Simulation summary

crystal & space group & case & theory & result & experiment \\
\hline
trigonal La$_{10}$K$_{4}$Te$_{11}$ & P-3m1, trigonal & no spin & r2SCAN+rVV10 & density 5.00 g/cm³; cohesive energy 4.54 eV/atom; states at Fermi level 0.60 per eV per atom & - \\
ZnSi4N4 & P21/c & - & r2SCAN & density 3.13 g/cm³; energy above competing phases 261 meV/atom; cohesive energy 5.10 eV/atom & - \\
tetragonal In$_{5}$Mg$_{3}$TlTe$_{12}$ & I-4, tetragonal & - & r2SCAN+rVV10 & density 5.34 g/cm³; energy above competing phases 32 meV/atom; cohesive energy 3.00 eV/atom & - \\
tetragonal VBO$_{4}$ & I-4, tetragonal & - & r2SCAN+rVV10 & density 2.62 g/cm³; energy above competing phases 39 meV/atom; cohesive energy 6.27 eV/atom & - \\
hexagonal Al$_{2}$Ac & P6/mmm, hexagonal & - & PBEsol & density 5.76 g/cm³; energy above competing phases -29 meV/atom; states at Fermi level 0.71 per eV per atom & - \\
CsCl-type CsI & Pm-3m, cubic & - & r2SCAN+rVV10 & density 4.62 g/cm³; cohesive energy 2.92 eV/atom & density 4.51 g/cm³ (cubic, 298 K), cohesive energy 2.68 eV per atom \\
trigonal BaMg$_{3}$GeBiF & P-3m1, trigonal & - & r2SCAN+rVV10 & density 4.80 g/cm³; cohesive energy 3.46 eV/atom & - \\
tetragonal Al$_{44}$GaLaSi$_{14}$ & P4/m, tetragonal & - & r2SCAN & density 3.12 g/cm³; energy above competing phases 187 meV/atom; cohesive energy 3.69 eV/atom; states at Fermi level 0.37 per eV per atom & - \\